Simulation summary

## amorphous SiO2 with 4.1 OH per nm², etch step (*O)3Si(OH) + H2O(g) + NH3(g) → (*O)2Si(OH)2 + *OH + NH3(g) (H2O breaking the Si-O back bond, with NH3 as the proton's relay), at the Si that starts bonded to O at 1.59, O at 1.62, O at 1.64 and O at 1.65 Å, whose 1.62 Å bond breaks, 1.45 nm² cell
HSE06-D3(BJ)//r2SCAN+rVV10 results
remark: not checked against measurements; one patch of a glass that a learned potential made; one site of one small amorphous model; the surface is metastable, as it has a lower form
co-adsorption energy of the two reactant molecules (negative if bound): -1.57 eV
ΔE_rxn with reactants and products at infinite separation: 0.22 eV
reaction energy E_rxn (separated reactants to separated products, best of the sites sampled): -1.27 eV
ΔE (separated reactants → adsorbed products): -0.59 eV